Relaxed structures from a DFT study of these cases:
- Si on Ga's site with added H near the interface of Al2O3 on GaN(0001)
- Si on Ga's site near the interface of Al2O3 on GaN(0001)

They can include metastable forms and reference structures, such as a clean host or a free molecule. Learned potentials proposed many of the starting structures, and made any amorphous part.

A periodic cell (Al52Ga74H4N75O79Si, charge +2, net moment 1 μB), relaxed in r2SCAN:
285
Lattice="11.4785 0 0 -0.4415 11.47 0 -0.3313 -0.3754 23.6772" pbc="T T T"
N 7.857 5.501 0.041
N 8.736 2.463 0.106
N 2.524 4.01 0.07
N 10.949 4.789 0.113
N 0.794 10.091 0.064
N 6.538 0.176 0.223
N 0.332 1.687 0.202
N 4.747 6.266 0.166
N 6.961 8.555 0.152
N 3.901 9.37 0.197
N 1.678 7.068 0.266
N 10.047 7.835 0.309
N 9.156 10.895 0.297
Ga 5.162 1.49 0.655
Ga 2.159 2.204 0.681
Ga 7.35 3.742 0.661
Ga 4.309 4.47 0.737
Ga 2.547 10.632 0.736
Ga 8.293 0.743 0.836
Ga 10.467 3.018 0.751
Ga 1.218 5.239 0.781
Ga 9.571 5.999 0.79
Ga 6.552 6.75 0.762
Ga 3.484 7.571 0.802
Ga 0.339 8.359 0.837
Ga 5.673 9.833 0.811
Ga 10.963 11.34 0.797
Ga 8.677 9.085 0.874
N 5.187 1.447 2.656
N 2.11 2.212 2.662
N 10.495 2.98 2.712
N 7.393 3.733 2.671
N 4.304 4.492 2.71
N 1.222 5.263 2.734
N 9.608 6.013 2.748
N 6.528 6.789 2.73
N 3.439 7.561 2.748
N 8.279 0.701 2.77
N 0.352 8.338 2.815
N 8.715 9.092 2.803
N 5.652 9.862 2.755
N 2.538 10.626 2.75
N 10.952 11.377 2.783
Ga 3.439 0.966 3.314
Ga 0.354 1.731 3.33
Ga 5.641 3.222 3.32
Ga 2.549 3.985 3.346
Ga 7.834 5.498 3.35
Ga 4.766 6.269 3.347
Ga 3.888 9.343 3.344
Ga 0.795 10.117 3.345
Ga 6.502 0.192 3.355
Ga 8.721 2.493 3.358
Ga 10.937 4.754 3.375
Ga 1.689 7.026 3.369
Ga 10.03 7.794 3.364
Ga 6.948 8.566 3.393
Ga 9.146 10.884 3.369
N 6.505 0.183 5.313
N 3.43 0.968 5.283
N 0.347 1.731 5.296
N 8.737 2.472 5.322
N 5.642 3.23 5.289
N 2.54 3.984 5.314
N 10.94 4.759 5.338
N 7.841 5.515 5.309
N 4.756 6.291 5.307
N 1.679 7.019 5.326
N 10.031 7.795 5.324
N 6.964 8.585 5.343
N 3.888 9.339 5.305
N 9.145 10.879 5.324
N 0.777 10.107 5.685
Ga 11.285 0.016 5.893
Ga 5.197 1.467 5.947
Ga 7.402 3.74 5.948
Ga 4.316 4.502 5.922
Ga 6.526 6.791 5.947
Ga 0.309 8.192 5.901
Ga 2.67 10.668 5.882
Ga 8.262 0.696 5.957
Ga 2.105 2.217 5.971
Ga 10.492 2.987 5.977
Ga 1.225 5.241 5.99
Ga 9.591 6.008 5.967
Ga 3.441 7.556 5.95
Ga 8.729 9.086 5.968
Ga 5.651 9.868 5.958
Si 0.782 10.113 7.681
N 8.31 0.656 7.909
N 5.153 1.431 7.894
N 2.092 2.205 7.929
N 10.529 2.932 7.938
N 7.417 3.736 7.898
N 4.308 4.512 7.865
N 9.626 6.042 7.917
N 6.54 6.814 7.89
N 3.417 7.58 7.896
N 0.372 8.435 7.919
N 8.762 9.089 7.914
N 5.599 9.884 7.905
N 2.435 10.607 7.89
N -0.453 11.317 7.904
N 1.209 5.296 7.96
Ga 8.737 2.448 8.546
Ga 5.629 3.232 8.504
Ga 2.569 3.997 8.549
Ga 4.77 6.297 8.493
Ga 6.962 8.614 8.518
Ga 6.51 0.2 8.56
Ga 3.399 0.941 8.604
Ga 0.368 1.669 8.64
Ga 10.905 4.747 8.589
Ga 7.846 5.531 8.561
Ga 1.685 7.085 8.601
Ga 10.059 7.812 8.607
Ga 3.839 9.35 8.557
Ga 9.195 10.856 8.582
N 5.628 3.253 10.421
N 4.778 6.325 10.409
N 6.995 8.666 10.441
N 6.484 0.249 10.498
N 3.392 0.913 10.54
N 8.738 2.447 10.476
N 2.599 3.972 10.502
N 7.814 5.53 10.516
N 10.076 7.747 10.541
N 3.845 9.381 10.479
N 9.217 10.885 10.509
N 0.343 1.637 10.613
N 10.876 4.741 10.553
N 1.691 7.031 10.562
N 0.798 9.994 10.915
Ga 1.224 5.208 11.017
Ga 7.388 3.717 11.052
Ga 4.38 4.557 11.074
Ga 6.513 6.865 11.076
Ga 3.491 7.586 11.104
Ga 8.778 9.106 11.106
Ga 5.642 9.92 11.06
Ga 8.271 0.671 11.18
Ga 5.148 1.526 11.172
Ga 2.127 2.213 11.22
Ga 10.465 2.934 11.15
Ga -0.111 -0.153 11.301
Ga 9.529 6.008 11.287
Ga 0.322 8.175 11.333
Ga 2.579 10.618 11.273
H 8.333 0.573 12.708
O 1.102 5.026 12.841
O 6.607 7.385 12.831
O 4.785 1.951 12.932
O 7.317 3.36 12.867
O 4.786 4.782 12.905
O 3.896 7.507 12.893
O 9.103 8.96 12.922
O 5.36 9.984 12.871
O 1.83 2.447 13.045
O 10.389 2.998 13.074
O 9.049 6.127 13.137
O -0.207 10.71 13.079
O 2.605 10.854 13.137
O 0.226 7.822 13.209
Al 5.604 3.311 13.747
Al 8.162 7.671 13.675
Al 0.498 3.588 13.802
Al 5.323 8.369 13.817
Al 8.719 2.904 13.893
Al 4.045 6.06 13.923
Al 4.217 10.875 13.95
Al 0.852 6.354 13.978
Al 10.585 9.18 14.115
Al 1.169 11.158 14.351
Al 2.839 2.412 14.535
O 8.646 1.327 14.743
O -0.285 5.208 14.834
O 2.452 6.182 14.763
Al 9.348 5.729 14.928
O 6.984 8.619 14.851
O 5.524 0.491 15.012
O 4.12 3.61 14.99
O 4.294 9.415 14.982
O 5.104 6.853 15.059
O 9.656 7.628 15.105
O 0.403 0.788 15.161
O 6.653 2.984 15.222
O 8.976 4.014 15.188
O 0.714 9.628 15.236
O 9.448 10.253 15.212
O 3.018 0.767 15.255
Al 10.135 0.513 15.381
O 1.358 3.148 15.357
Al 7.021 1.181 15.596
O 7.545 5.948 15.656
Al 7.966 9.646 15.946
Al 6.514 7.32 16.137
Al 7.459 4.227 16.291
Al 4.492 0.854 16.509
Al 2.442 6.509 16.506
Al 0.628 1.991 16.641
Al -0.137 5.086 16.642
O 7.255 11.1 16.557
Al 4.339 3.976 16.724
Al 4.09 9.169 16.673
O 10.325 1.477 16.837
O 0.748 6.555 16.837
O 2.61 8.229 16.841
Al 0.98 9.071 16.892
O 9.745 5.826 16.965
Al 9.621 7.611 17.036
O 7.974 8.278 17.087
O 6.146 1.449 17.209
O 3.813 2.383 17.282
O 5.917 4.538 17.363
O 3.217 5.22 17.421
O 5.337 8.055 17.358
O 10.763 8.91 17.434
O 0.032 3.584 17.521
O 3.981 10.764 17.466
O 8.498 3.828 17.778
Al 9.535 2.457 18.039
Al 7.137 0.368 18.081
O 1.513 1.401 18.12
O 1.552 9.849 18.475
Al 9.058 5.363 18.703
O 8.487 1.18 18.766
Al 3.293 2.324 18.968
O 9.696 7.222 19.004
Al 5.072 7.681 19.072
Al 10.275 9.32 19.112
Al 1.533 -0.02 19.201
Al 5.887 4.643 19.192
O 5.904 10.795 19.258
O -0.629 11.033 19.306
Al 0.308 3.471 19.388
O 2.136 3.679 19.376
Al 2.919 5.329 19.376
O 4.642 6.016 19.431
O 1.657 6.649 19.445
O 3.744 8.816 19.439
O 8.686 10.124 19.378
Al 4.091 10.657 19.366
O 10.553 2.206 19.5
O 10.697 4.961 19.478
O 3.389 0.605 19.607
Al 9.862 0.507 19.688
O 4.807 3.274 19.671
O 7.527 5.217 19.707
Al 1.937 8.451 19.657
Al -0.205 6.675 19.83
O 6.497 8.098 19.95
Al 7.113 9.692 19.875
O 0.104 8.514 20.091
O 1.575 -0.282 21.147
O 6.724 2.076 21.348
O 0.527 3.612 21.317
O 3.031 5.152 21.307
O 3.976 10.626 21.335
O 9.328 0.636 21.423
Al 5.236 2.94 21.539
O 5.801 4.771 21.538
O 2.031 8.645 21.485
O 3.406 2.287 21.561
O 8.951 3.86 21.58
Al 7.596 5.136 21.639
O 10.79 6.329 21.574
O 7.24 9.763 21.649
Al 3.162 0.46 21.667
O 8.024 6.924 21.738
Al 2.231 3.646 21.846
O 4.827 7.647 21.756
O 10.032 9.269 21.773
Al 0.469 9.593 21.765
Al 8.342 2.136 21.889
Al 10.6 4.522 21.894
Al 6.63 8.071 21.885
Al 4.475 5.899 21.973
Al 3.661 9.006 22.007
Al 8.764 10.483 22.146
Al 9.63 7.531 22.152
H 6.242 -0.227 22.878
H -0.027 1.28 22.857
H 1.332 6.73 22.922
N 3.09 0.513 23.66
N 5.258 2.869 23.651

A periodic cell (Al52Ga74H4N75O79Si, charge +3), relaxed in r2SCAN:
285
Lattice="11.4785 0 0 -0.4415 11.47 0 -0.3313 -0.3754 23.6772" pbc="T T T"
N 0.791 10.09 0.045
N 8.732 2.465 0.12
N 2.52 4.005 0.075
N 10.945 4.79 0.12
N 7.857 5.5 0.054
N 6.533 0.177 0.24
N 0.33 1.692 0.194
N 4.745 6.265 0.175
N 6.961 8.557 0.162
N 3.901 9.366 0.185
N 1.681 7.064 0.254
N 10.037 7.837 0.301
N 9.147 10.897 0.287
Ga 5.147 1.487 0.67
Ga 2.152 2.197 0.694
Ga 7.343 3.746 0.672
Ga 4.299 4.474 0.743
Ga 2.539 10.63 0.733
Ga 8.293 0.739 0.848
Ga 10.469 3.017 0.762
Ga 1.216 5.246 0.789
Ga 9.57 6.012 0.8
Ga 6.548 6.757 0.77
Ga 3.476 7.579 0.811
Ga 0.335 8.361 0.825
Ga 5.66 9.832 0.82
Ga 10.959 11.341 0.788
Ga 8.679 9.094 0.884
N 5.179 1.439 2.675
N 2.109 2.199 2.68
N 10.503 2.972 2.726
N 7.394 3.729 2.684
N 4.302 4.489 2.713
N 1.226 5.265 2.743
N 6.529 6.787 2.737
N 2.54 10.621 2.71
N 10.952 11.376 2.741
N 8.287 0.691 2.784
N 9.614 6.018 2.761
N 3.433 7.563 2.76
N 0.353 8.328 2.769
N 8.724 9.094 2.818
N 5.644 9.854 2.767
Ga 3.429 0.928 3.346
Ga 5.641 3.21 3.333
Ga 6.509 0.182 3.369
Ga 0.352 1.692 3.363
Ga 8.729 2.483 3.372
Ga 2.546 3.971 3.359
Ga 10.944 4.745 3.389
Ga 7.844 5.496 3.362
Ga 4.764 6.269 3.355
Ga 1.671 7.042 3.395
Ga 10.063 7.802 3.394
Ga 6.957 8.567 3.404
Ga 3.867 9.355 3.375
Ga 0.795 10.109 3.384
Ga 9.184 10.885 3.403
N 6.522 0.179 5.321
N 3.417 0.924 5.319
N 0.345 1.679 5.335
N 8.742 2.467 5.33
N 5.642 3.219 5.296
N 2.535 3.983 5.32
N 10.943 4.742 5.345
N 7.852 5.516 5.316
N 4.758 6.288 5.309
N 6.963 8.588 5.349
N 3.856 9.361 5.337
N 0.782 10.104 5.33
N 1.655 7.048 5.355
N 10.071 7.81 5.356
N 9.196 10.88 5.363
Ga 5.183 1.444 5.95
Ga 4.31 4.5 5.928
Ga 8.289 0.683 5.967
Ga 2.1 2.205 5.979
Ga 10.506 2.959 5.988
Ga 7.404 3.738 5.957
Ga 1.219 5.263 5.994
Ga 9.613 6.023 5.972
Ga 6.527 6.795 5.953
Ga 3.43 7.563 5.953
Ga 0.346 8.339 5.987
Ga 8.738 9.091 5.978
Ga 5.628 9.872 5.962
Ga 2.523 10.622 5.975
Ga -0.517 11.372 5.994
N 8.316 0.653 7.918
N 5.161 1.424 7.894
N 2.094 2.201 7.934
N 10.532 2.924 7.946
N 7.42 3.731 7.903
N 4.314 4.504 7.866
N 9.63 6.032 7.92
N 6.544 6.809 7.892
N 3.427 7.567 7.896
N 8.758 9.085 7.923
N 5.605 9.882 7.906
N 1.211 5.284 7.96
N 0.384 8.457 7.988
N 2.389 10.579 7.974
N -0.409 11.263 8.002
Ga 5.634 3.221 8.509
Ga 4.775 6.29 8.496
Ga 6.965 8.612 8.526
Ga 6.519 0.194 8.565
Ga 3.407 0.932 8.595
Ga 8.744 2.443 8.556
Ga 2.572 3.987 8.55
Ga 10.91 4.738 8.596
Ga 7.853 5.527 8.568
Ga 1.689 7.069 8.593
Ga 10.061 7.802 8.604
Ga 3.85 9.344 8.552
Si 0.791 10.08 8.606
Ga 9.201 10.855 8.595
Ga 0.368 1.656 8.652
N 5.634 3.25 10.425
N 4.782 6.318 10.409
N 6.982 8.67 10.447
N 0.8 10.031 10.395
N 6.492 0.25 10.501
N 3.4 0.926 10.528
N 8.747 2.444 10.484
N 2.603 3.978 10.498
N 7.819 5.535 10.518
N 10.07 7.758 10.537
N 3.85 9.373 10.471
N 9.221 10.88 10.522
N 0.35 1.631 10.621
N 10.878 4.742 10.555
N 1.699 7.037 10.555
Ga 1.226 5.218 11.016
Ga 7.394 3.721 11.056
Ga 4.378 4.556 11.082
Ga 6.508 6.868 11.088
Ga 3.492 7.587 11.103
Ga 8.76 9.109 11.114
Ga 5.626 9.927 11.082
Ga 8.278 0.669 11.19
Ga 5.148 1.521 11.176
Ga 2.127 2.219 11.211
Ga 10.478 2.93 11.165
Ga 0.333 8.232 11.247
Ga 2.541 10.614 11.182
Ga 9.537 6.02 11.298
Ga -0.511 11.275 11.278
H 8.327 0.558 12.721
O 1.113 5.033 12.834
O 6.581 7.402 12.835
O 4.773 1.941 12.938
O 7.32 3.35 12.862
O 4.795 4.787 12.906
O 3.887 7.517 12.887
O 9.072 8.951 12.92
O 5.309 10.025 12.877
O 1.838 2.455 13.027
O -0.214 10.66 13.024
O 2.533 10.809 13.041
O 10.402 3.011 13.08
O 9.036 6.128 13.132
O 0.233 7.845 13.128
Al 8.135 7.668 13.683
Al 5.61 3.307 13.751
Al 0.52 3.598 13.803
Al 5.29 8.416 13.822
Al 8.729 2.914 13.896
Al 4.05 6.074 13.917
Al 0.858 6.385 13.942
Al 4.126 10.939 13.955
Al 10.568 9.181 14.079
Al 1.131 11.106 14.291
Al 2.866 2.378 14.497
O 8.67 1.33 14.729
O 2.449 6.193 14.75
O -0.265 5.229 14.828
O 6.964 8.641 14.85
Al 9.359 5.741 14.921
O 5.565 0.486 15
O 4.131 3.59 14.973
O 4.239 9.45 14.97
O 3.096 0.694 15.144
O 5.086 6.88 15.064
O 9.656 7.631 15.09
O 0.436 0.76 15.165
O 6.675 2.985 15.212
O 8.985 4.03 15.184
O 0.699 9.585 15.205
O 9.448 10.256 15.193
O 1.391 3.12 15.341
Al 10.159 0.511 15.37
Al 7.049 1.182 15.589
O 7.54 5.965 15.64
Al 7.967 9.658 15.935
Al 6.506 7.337 16.132
Al 7.463 4.24 16.278
Al 4.535 0.846 16.494
Al 2.449 6.516 16.492
Al 0.642 2.001 16.631
Al -0.127 5.119 16.64
O 7.279 11.115 16.562
Al 4.33 3.967 16.704
Al 4.084 9.183 16.663
O 10.34 1.501 16.815
O 0.749 6.601 16.829
O 2.62 8.229 16.844
Al 0.966 9.033 16.87
O 9.747 5.838 16.956
Al 9.612 7.621 17.026
O 7.969 8.289 17.076
O 6.164 1.459 17.202
O 3.81 2.363 17.245
O 5.909 4.539 17.338
O 3.204 5.21 17.406
O 5.336 8.075 17.354
O 10.748 8.921 17.427
O 0.063 3.611 17.507
O 3.99 10.773 17.467
O 8.499 3.838 17.768
Al 9.535 2.464 18.024
Al 7.145 0.376 18.081
O 1.533 1.408 18.113
O 1.543 9.84 18.457
Al 9.054 5.371 18.696
O 8.493 1.193 18.764
Al 3.258 2.306 18.922
O 9.685 7.222 19.003
Al 5.067 7.687 19.062
Al 10.272 9.333 19.104
Al 1.535 -0.029 19.187
Al 5.878 4.642 19.158
O 5.909 10.807 19.259
O -0.63 11.046 19.293
Al 0.307 3.486 19.378
O 2.136 3.676 19.379
Al 2.916 5.329 19.368
O 4.638 6.017 19.417
O 1.65 6.647 19.441
O 3.744 8.822 19.448
O 8.686 10.135 19.393
Al 4.097 10.663 19.364
O 10.561 2.216 19.483
O 10.689 4.965 19.478
O 3.388 0.606 19.607
O 4.801 3.272 19.647
Al 1.933 8.451 19.644
Al 9.866 0.521 19.687
O 7.514 5.211 19.698
Al -0.213 6.681 19.828
O 6.491 8.101 19.947
Al 7.109 9.695 19.872
O 0.096 8.519 20.085
O 1.574 -0.283 21.138
O 0.522 3.617 21.319
O 3.029 5.152 21.307
O 3.979 10.632 21.338
O 9.325 0.648 21.425
O 6.709 2.072 21.37
Al 5.218 2.944 21.502
O 5.792 4.764 21.55
O 2.027 8.642 21.476
O 3.411 2.291 21.571
O 8.941 3.861 21.586
Al 7.585 5.134 21.618
O 10.78 6.331 21.574
O 7.229 9.764 21.65
Al 3.16 0.462 21.655
O 8.009 6.918 21.739
Al 2.228 3.644 21.836
O 4.827 7.642 21.761
O 10.022 9.269 21.769
Al 0.466 9.591 21.752
Al 8.335 2.139 21.894
Al 10.594 4.526 21.889
Al 6.623 8.072 21.878
Al 4.471 5.897 21.973
Al 3.657 9.004 21.989
Al 9.617 7.534 22.141
Al 8.757 10.486 22.131
H -0.023 1.3 22.848
H 6.231 -0.224 22.894
H 1.348 6.717 22.909
N 3.086 0.513 23.658
N 5.257 2.864 23.669

A periodic cell (Al52Ga74H4N75O79Si, charge +1), relaxed in HSE06:
285
Lattice="11.4785 0 0 -0.4415 11.47 0 -0.3313 -0.3754 23.6772" pbc="T T T"
N 0.793 10.091 0.046
N 8.74 2.459 0.125
N 2.523 4.007 0.086
N 10.953 4.788 0.136
N 7.86 5.5 0.051
N 6.537 0.175 0.249
N 0.336 1.692 0.206
N 4.745 6.269 0.18
N 6.961 8.558 0.162
N 3.902 9.367 0.192
N 1.682 7.065 0.265
N 10.042 7.834 0.298
N 9.154 10.892 0.287
Ga 5.157 1.487 0.678
Ga 2.158 2.197 0.708
Ga 7.352 3.741 0.677
Ga 2.545 10.631 0.742
Ga 10.474 3.012 0.778
Ga 4.31 4.471 0.754
Ga 1.224 5.245 0.807
Ga 9.574 6.007 0.806
Ga 6.554 6.753 0.774
Ga 3.479 7.578 0.825
Ga 0.339 8.359 0.834
Ga 5.664 9.83 0.831
Ga 10.964 11.341 0.798
Ga 8.3 0.733 0.857
Ga 8.683 9.088 0.887
N 5.181 1.445 2.678
N 2.111 2.205 2.689
N 10.502 2.975 2.735
N 7.395 3.732 2.685
N 4.304 4.494 2.722
N 6.529 6.791 2.74
N 2.54 10.627 2.715
N 10.951 11.379 2.747
N 8.289 0.693 2.789
N 1.226 5.269 2.755
N 9.612 6.02 2.764
N 3.433 7.569 2.769
N 0.35 8.333 2.775
N 8.723 9.095 2.819
N 5.643 9.858 2.774
Ga 3.43 0.938 3.348
Ga 5.638 3.219 3.334
Ga 6.507 0.189 3.369
Ga 0.351 1.699 3.364
Ga 8.724 2.489 3.373
Ga 2.547 3.982 3.363
Ga 10.94 4.753 3.39
Ga 7.838 5.502 3.362
Ga 4.761 6.276 3.357
Ga 1.669 7.049 3.398
Ga 10.057 7.806 3.394
Ga 6.953 8.571 3.405
Ga 3.865 9.363 3.376
Ga 0.794 10.116 3.384
Ga 9.18 10.887 3.403
N 6.52 0.183 5.325
N 3.417 0.929 5.326
N 0.345 1.682 5.339
N 8.739 2.471 5.335
N 5.64 3.224 5.302
N 2.535 3.988 5.328
N 7.848 5.52 5.321
N 4.755 6.293 5.316
N 3.853 9.365 5.344
N 0.782 10.108 5.334
N 10.941 4.747 5.35
N 1.654 7.054 5.361
N 10.069 7.813 5.36
N 6.96 8.591 5.354
N 9.194 10.883 5.366
Ga 5.186 1.447 5.948
Ga 4.313 4.501 5.925
Ga 6.527 6.796 5.95
Ga 8.289 0.684 5.962
Ga 2.102 2.208 5.974
Ga 10.505 2.961 5.98
Ga 7.404 3.739 5.953
Ga 1.219 5.265 5.988
Ga 9.61 6.023 5.966
Ga 3.432 7.566 5.95
Ga 0.345 8.342 5.979
Ga 8.737 9.091 5.972
Ga 5.63 9.874 5.957
Ga 2.524 10.626 5.969
Ga -0.518 11.374 5.986
N 8.313 0.66 7.92
N 5.158 1.432 7.899
N 2.091 2.209 7.937
N 10.529 2.929 7.946
N 7.415 3.738 7.906
N 4.31 4.511 7.871
N 9.625 6.037 7.921
N 6.538 6.816 7.896
N 3.422 7.575 7.901
N 8.753 9.09 7.924
N 5.6 9.889 7.908
N 1.206 5.293 7.964
N 0.379 8.466 7.991
N 2.384 10.586 7.978
N -0.412 11.269 8.004
Ga 8.738 2.451 8.546
Ga 5.628 3.231 8.505
Ga 2.567 3.997 8.543
Ga 4.769 6.296 8.491
Ga 6.957 8.619 8.517
Ga 3.845 9.352 8.546
Ga 6.514 0.201 8.56
Ga 3.403 0.942 8.589
Ga 0.365 1.664 8.642
Ga 10.905 4.744 8.585
Ga 7.845 5.534 8.559
Ga 1.685 7.078 8.585
Ga 10.053 7.809 8.592
Si 0.787 10.088 8.598
Ga 9.195 10.859 8.585
N 5.626 3.258 10.428
N 4.777 6.324 10.412
N 6.977 8.677 10.445
N 0.8 10.034 10.392
N 6.485 0.255 10.503
N 3.395 0.936 10.529
N 8.74 2.459 10.478
N 2.596 3.987 10.499
N 7.812 5.54 10.518
N 10.064 7.763 10.533
N 3.845 9.379 10.472
N 9.215 10.885 10.518
N 0.344 1.637 10.621
N 10.873 4.748 10.554
N 1.695 7.042 10.555
Ga 7.388 3.724 11.049
Ga 1.219 5.222 11.008
Ga 4.375 4.561 11.077
Ga 6.507 6.876 11.073
Ga 3.492 7.59 11.091
Ga 8.757 9.113 11.098
Ga 5.624 9.933 11.073
Ga 8.277 0.679 11.173
Ga 5.147 1.528 11.169
Ga 2.122 2.227 11.201
Ga 10.47 2.935 11.152
Ga 0.328 8.232 11.232
Ga 2.543 10.624 11.172
Ga 9.529 6.023 11.28
Ga -0.515 11.276 11.258
H 8.331 0.615 12.709
O 1.1 5.032 12.833
O 6.578 7.405 12.829
O 4.774 1.941 12.938
O 7.31 3.362 12.865
O 4.766 4.781 12.92
O 3.882 7.52 12.884
O 9.072 8.953 12.913
O 5.304 10.019 12.877
O 1.839 2.461 13.028
O -0.211 10.655 13.012
O 2.534 10.818 13.044
O 10.396 3.01 13.078
O 9.031 6.139 13.131
O 0.232 7.846 13.13
Al 5.6 3.303 13.749
Al 8.133 7.673 13.667
Al 0.516 3.59 13.793
Al 5.288 8.411 13.811
Al 8.718 2.912 13.888
Al 4.04 6.086 13.913
Al 0.844 6.379 13.938
Al 4.128 10.928 13.952
Al 10.568 9.183 14.06
Al 1.125 11.11 14.277
Al 2.86 2.377 14.5
O 8.664 1.337 14.739
O -0.277 5.231 14.827
O 2.438 6.2 14.75
O 6.967 8.637 14.844
Al 9.344 5.746 14.916
O 5.552 0.48 15.004
O 4.129 3.57 14.994
O 4.239 9.443 14.973
O 0.424 0.764 15.141
O 5.085 6.886 15.054
O 9.651 7.632 15.092
O 3.08 0.702 15.159
O 6.668 2.981 15.216
O 8.973 4.034 15.174
O 0.696 9.602 15.208
O 9.449 10.254 15.183
O 1.376 3.117 15.341
Al 10.15 0.508 15.36
Al 7.039 1.177 15.585
O 7.527 5.957 15.65
Al 7.976 9.648 15.924
Al 6.504 7.338 16.121
Al 7.464 4.232 16.284
Al 4.528 0.838 16.499
Al 2.431 6.497 16.5
O 7.282 11.104 16.546
Al 0.638 1.977 16.623
Al -0.153 5.087 16.636
Al 4.342 3.952 16.722
Al 4.072 9.167 16.663
O 10.346 1.464 16.817
O 2.594 8.221 16.832
O 9.731 5.832 16.946
O 0.747 6.535 16.865
Al 0.967 9.07 16.873
Al 9.614 7.614 17.026
O 7.971 8.286 17.067
O 6.167 1.437 17.199
O 3.821 2.352 17.275
O 5.33 8.064 17.35
O 5.92 4.517 17.361
O 3.224 5.209 17.403
O 10.756 8.912 17.428
O 0.019 3.572 17.496
O 3.986 10.76 17.463
O 8.514 3.825 17.763
Al 9.57 2.462 18.015
Al 7.163 0.362 18.07
O 1.517 1.387 18.102
O 1.542 9.844 18.46
O 8.511 1.186 18.743
Al 9.06 5.359 18.695
Al 3.298 2.318 18.964
O 9.692 7.215 18.989
Al 5.067 7.686 19.065
Al 10.277 9.324 19.111
Al 1.536 -0.025 19.194
Al 5.888 4.641 19.189
O 5.914 10.801 19.249
O -0.63 11.035 19.308
Al 0.313 3.482 19.38
O 2.138 3.676 19.353
O 10.709 4.967 19.436
Al 2.928 5.323 19.376
O 4.646 6.016 19.41
O 3.74 8.82 19.426
O 8.687 10.125 19.377
Al 4.096 10.658 19.363
O 10.57 2.208 19.49
O 1.667 6.645 19.451
O 3.39 0.603 19.601
Al 1.934 8.45 19.648
Al 9.866 0.515 19.687
O 4.805 3.277 19.669
O 7.532 5.2 19.704
Al -0.206 6.671 19.816
O 6.487 8.107 19.948
Al 7.114 9.694 19.878
O 0.103 8.505 20.079
O 1.581 -0.284 21.136
O 0.535 3.638 21.312
O 3.046 5.139 21.305
O 3.974 10.625 21.327
O 9.319 0.639 21.418
O 6.731 2.104 21.359
O 5.8 4.778 21.541
O 2.031 8.65 21.47
O 3.405 2.288 21.557
Al 5.235 2.95 21.555
O 8.962 3.862 21.594
Al 7.598 5.131 21.65
O 10.769 6.318 21.556
O 7.241 9.76 21.647
Al 3.16 0.458 21.675
O 8.013 6.922 21.733
O 4.824 7.644 21.753
O 10.03 9.264 21.756
Al 0.473 9.595 21.768
Al 8.343 2.14 21.912
Al 2.234 3.646 21.866
Al 10.605 4.523 21.926
Al 6.626 8.072 21.895
Al 4.475 5.899 21.992
Al 3.656 9.006 22.008
Al 9.621 7.528 22.147
Al 8.765 10.481 22.142
H 6.242 -0.232 22.907
H -0.017 1.299 22.865
H 1.35 6.716 22.924
N 3.09 0.516 23.66
N 5.257 2.868 23.665
